DFT results

Se4O9 (R-3), (0001) in-plane biaxial strain of -3%, no out-of-plane cell relaxation by MACE-MPA-0+D3(BJ) (machine-learned potential) -> minimum optical phonon frequency ω_min at the Γ point (imaginary modes negative) 73.96 cm-1
Ti3S4Te2 (P3m1), on the lattice of Zr3S4Te2 by r2SCAN+D3(BJ) (remark: doubtful) -> minimum optical phonon frequency ω_min at the Γ point (imaginary modes negative) -66.61 cm-1
PdZn2 (P-3m1) by DFT-PBEsol -> minimum optical phonon frequency ω_min at the Γ point (imaginary modes negative) 95.64 cm-1
Pd2NiRu5 (I4/mmm) by DFT-r2SCAN -> minimum optical phonon frequency ω_min at the Γ point (imaginary modes negative) 76.55 cm-1